Computed values

CaNi4In6 in P-6m2, (30-31) surface, no spin / r²SCAN / surface energy 0.98 J/m2
(101) orthorhombic MoFeSi surface in Pnma / r²SCAN / surface energy 2.67 J/m2
(011) orthorhombic AuAl surface in Pnma / r²SCAN / surface energy 1.03 J/m2
(221) Cu3Au-type TaIr3 surface / r²SCAN / surface energy 3.22 J/m2
(140) orthorhombic TlCrO3 surface in Pnma / r²SCAN / surface energy 0.83 J/m2
(100) cubic Mn6FeGaN2 surface in Fm-3m / r²SCAN / surface energy 1.32 J/m2
(001) tetragonal Ag3AsS4 surface in I-42m / r²SCAN / surface energy 0.26 J/m2
(001) tetragonal Sm2Ru5Ga9 surface in I4/mmm / r²SCAN / surface energy 1.55 J/m2
(11-2) monoclinic Hf2NiGa3 surface in Cm, treated as non-magnetic / r²SCAN / surface energy 1.65 J/m2
(111) Heusler Co2NbAl surface / r²SCAN / surface energy 2.99 J/m2
(011) orthorhombic Fe2CuGe2 surface in Pmma / r²SCAN / surface energy 1.54 J/m2
(101) scheelite-type KReO4 surface / r²SCAN / surface energy 0.22 J/m2
(211) B2 FeCo surface / r²SCAN / surface energy 2.92 J/m2
(0001) hexagonal HfAuGa surface in P-6m2 / r²SCAN / surface energy 1.69 J/m2
(11-23) trigonal Ti6O surface in P-31c / r²SCAN / surface energy 2.23 J/m2
(10-12) hexagonal Ti10Si3As3 surface in P-62m / r²SCAN / surface energy 1.78 J/m2